{"compound": "CH3-terminated α-cristobalite SiO2(101) (4.9 Si-CH3/nm²)", "system": "surface Si atom (bonded to 3 O, and to F of the adsorbate; 2.3 Å below the adsorbate-free surface's top heavy atom) beside reacted NF3 (split into CH3F2N (with CH3 from the slab, with no bond to the surface) and F (on Si)), coverage 0.61 × 10¹⁴ cm⁻²", "method": "PBEsol ΔSCF on r2SCAN+rVV10 geometries", "remark": "its lab check passed, but had no case like this; other products may be lower", "Si 2p3/2 BE (vs. E_vac of the adsorbate-free surface, one-point calibration to experiment) [eV]": 107.84, "Si 2p3/2 chemical shift referenced to the substrate's own Si 2p3/2 line [eV]": 0.63}